Within DFT-LDA, TiAg2 (space group P6/mmm) is found to have a calculated E_g of 0.0 eV.
Within BEEF-vdW, SrCaPt2Ga (space group C2) is found to have a calculated E_g of 0.0 eV.
Ca3Pd2 (space group Immm) (on the lattice of Ca3Ag2) was studied in HISS, where its calculated E_g equals 0.0 eV.
Zr3AlC (space group Pm-3m) was studied in HSE06 hybrid DFT, where its calculated E_g equals 0.0 eV.
Within r2SCAN meta-GGA, YZn2Ga (space group Amm2) is found to have a calculated E_g of 0.0 eV.
Within HISS, RhGa2 (space group I4/mcm) (remark: doubtful) is found to have a calculated E_g of 0.0 eV.
Within HSE06 hybrid DFT, Sr4P3N (space group Cm) is found to have a calculated E_g of 0.0 eV.
ZnZr2Ti (space group P4/mmm) was studied in DFT (PBEsol) (remark: doubtful: it relaxed to a cell whose proportions differ from the given one's by over 8%), where its calculated E_g equals 0.0 eV.
Ga4AlP4As (space group Imm2) (ε_biax = -1.6% in the (010) plane) was studied in optB86b-vdW, where its calculated E_g equals 1.2 eV.
Within HSE06 hybrid DFT, MgBeGe2P4 (space group I-4) (ε_biax = -2.4% in the (001) plane) is found to have a calculated E_g of 1.8 eV.
K2PbSe2 (space group P-3m1) was studied in DFT (PBEsol), where its calculated E_g equals 1.1 eV.
Ga7P3As3Sb (space group R3m) was studied in r2SCANh, where its calculated E_g equals 0.7 eV.
NiC2N2SeS (space group Cm) was studied in N12-SX, where its calculated E_g equals 2.3 eV.
ScGaAl3As5 (space group Imm2) was studied in HSE06 hybrid DFT, where its calculated E_g equals 1.9 eV.
Au2GeS3 (space group Cc) was studied in HSE06 hybrid DFT, where its calculated E_g equals 1.7 eV.
rock salt magnesium telluride (ε_biax = +3% in the (111) plane) was studied in WC+SOC, where its calculated E_g equals 0.0 eV. Experiment gives unstrained MgTe (phase not stated) a band gap of 3.5 eV (approximate value).